DFT results

- CoTi (Pm-3m), (110) facet, 16.6-Å-thick slab: PBEsol (remark: doubtful) density of electronic states g(E) within roughly 0.2 eV on either side of the Fermi level 0.958 states/eV per atom, maximum site-projected spin moment 0.690 Bohr magnetons
- isoferroplatinum (Pt3Fe): vdW-DF-cx (remark: not the ground state) density of electronic states g(E) within roughly 0.2 eV on either side of the Fermi level 1.112 states/eV per atom, average Fermi velocity 2.993 10⁵ m/s, spin polarization near EF -40.49 %, maximum site-projected spin moment 3.138 Bohr magnetons [experiment: ordered moment 3.3 μB (Cu3Au type, for Fe, atomically ordered, neutron diffraction)]
- AuSn4, (001) thin film, roughly 10 Å in thickness, outermost Sn sites occupied by Sb: PBE density of electronic states g(E) within roughly 0.2 eV on either side of the Fermi level 0.366 states/eV per atom
- CoAgCu (P3m1), (11-20) facet, 6.6-Å-thick slab: PBEsol (remark: not the ground state) density of electronic states g(E) within roughly 0.2 eV on either side of the Fermi level 0.868 states/eV per atom, spin polarization near EF -61.40 %, maximum site-projected spin moment 1.785 Bohr magnetons
- rhombohedral antimony (R-3m): PBE (remark: doubtful) density of electronic states g(E) within roughly 0.2 eV on either side of the Fermi level 0.072 states/eV per atom
- Fe3Ni2, (0001) film, about 8 Å thick ({111} on the underlying cubic axes), with W for the outermost Fe: PBEsol density of electronic states g(E) within roughly 0.2 eV on either side of the Fermi level 1.180 states/eV per atom, spin polarization near EF -23.82 %, maximum site-projected spin moment 2.507 Bohr magnetons
- nickel monosilicide (Pmmn), (001) facet, 18.7-Å-thick slab: PBEsol density of electronic states g(E) within roughly 0.2 eV on either side of the Fermi level 0.363 states/eV per atom
- HfWN2 (P-6m2), (11-20) facet, 8.8-Å-thick slab: r2SCAN density of electronic states g(E) within roughly 0.2 eV on either side of the Fermi level 0.460 states/eV per atom
- monoclinic cobalt monogermanide, (100) facet, 11.3-Å-thick slab: LDA density of electronic states g(E) within roughly 0.2 eV on either side of the Fermi level 0.700 states/eV per atom
- LaCo2Ge2 (I4/mmm): PBEsol density of electronic states g(E) within roughly 0.2 eV on either side of the Fermi level 0.887 states/eV per atom
- ReRu3 (P63/mmc): RPBE density of electronic states g(E) within roughly 0.2 eV on either side of the Fermi level 0.719 states/eV per atom
- CoAl4 (I4/m), (001) surface, 5.7 Å film: PBEsol (remark: doubtful) density of electronic states g(E) within roughly 0.2 eV on either side of the Fermi level 0.989 states/eV per atom
- Pt2NiTe3, (100) film, about 8 Å thick (on the ordered crystal's own axes): PBEsol density of electronic states g(E) within roughly 0.2 eV on either side of the Fermi level 0.527 states/eV per atom
- ZrCuSiAs (P4/nmm), (100) facet, 5.5-Å-thick slab: PBEsol density of electronic states g(E) within roughly 0.2 eV on either side of the Fermi level 0.602 states/eV per atom
- rock-salt hafnium carbide, (001) facet, 13.9-Å-thick slab: WC+SOC density of electronic states g(E) within roughly 0.2 eV on either side of the Fermi level 0.145 states/eV per atom
- HfNbC2 (P-6m2), (11-20) facet, 6.4-Å-thick slab: PBEsol density of electronic states g(E) within roughly 0.2 eV on either side of the Fermi level 0.616 states/eV per atom
- rock-salt scandium phosphide (Fm-3m), (001) facet, 10.5-Å-thick slab: rSCAN density of electronic states g(E) within roughly 0.2 eV on either side of the Fermi level 0.084 states/eV per atom
- PdTa2S3Se3 (Cm): LDA density of electronic states g(E) within roughly 0.2 eV on either side of the Fermi level 0.148 states/eV per atom
- IrCu (P4/mmm), (110) surface, 15.0 Å film: PBEsol density of electronic states g(E) within roughly 0.2 eV on either side of the Fermi level 1.607 states/eV per atom
- Fe2AsCl (P4mm), sheet, 2 layers: LDA density of electronic states g(E) within roughly 0.2 eV on either side of the Fermi level 0.454 states/eV per atom, spin polarization near EF 42.34 %, maximum site-projected spin moment 2.505 Bohr magnetons
- Ti4O5 (I4/m), (100) facet, 13.3-Å-thick slab: PBE density of electronic states g(E) within roughly 0.2 eV on either side of the Fermi level 0.449 states/eV per atom
- VSiC2 (P3m1), (11-20) surface, 6.2 Å film: PBEsol density of electronic states g(E) within roughly 0.2 eV on either side of the Fermi level 0.467 states/eV per atom
- PtTe2 (P-3m1), (11-20) surface, 10.1 Å film: PBE density of electronic states g(E) within roughly 0.2 eV on either side of the Fermi level 0.466 states/eV per atom
- SrAu2 (P6/mmm): r²SCAN+rVV10 density of electronic states g(E) within roughly 0.2 eV on either side of the Fermi level 0.303 states/eV per atom, average Fermi velocity 8.490 10⁵ m/s
- RuRhAl2 (P4/mmm), (110) surface, 6.3 Å film: PBE density of electronic states g(E) within roughly 0.2 eV on either side of the Fermi level 0.776 states/eV per atom
- vanadium diselenide (P-3m1), freestanding sheet, 2L: vdW-DF-cx density of electronic states g(E) within roughly 0.2 eV on either side of the Fermi level 0.663 states/eV per atom, spin polarization near EF -6.58 %, maximum site-projected spin moment 0.457 Bohr magnetons
- MoCo2B4 (Immm), (001) facet, 12.3-Å-thick slab: LDA density of electronic states g(E) within roughly 0.2 eV on either side of the Fermi level 0.406 states/eV per atom
- PtAu (R-3m): r2SCAN density of electronic states g(E) within roughly 0.2 eV on either side of the Fermi level 0.513 states/eV per atom, average Fermi velocity 7.266 10⁵ m/s
- VNbO4 (P-421m), (100) facet, 9.4-Å-thick slab: RPBE density of electronic states g(E) within roughly 0.2 eV on either side of the Fermi level 0.399 states/eV per atom, spin polarization near EF 99.99 %, maximum site-projected spin moment 1.887 Bohr magnetons
- Ti2Co3Al3 (R3m), (11-20) facet, 5.5-Å-thick slab: r2SCAN (remark: doubtful) density of electronic states g(E) within roughly 0.2 eV on either side of the Fermi level 0.671 states/eV per atom, spin polarization near EF -27.52 %, maximum site-projected spin moment 2.067 Bohr magnetons
- MnAu2 (I4/mmm), (001) surface, 4.3 Å film: PBEsol density of electronic states g(E) within roughly 0.2 eV on either side of the Fermi level 0.411 states/eV per atom, spin polarization near EF -22.34 %, maximum site-projected spin moment 4.088 Bohr magnetons
- ScNbSi2 (Pmc21), (010) facet, 5.2-Å-thick slab: r2SCAN density of electronic states g(E) within roughly 0.2 eV on either side of the Fermi level 0.819 states/eV per atom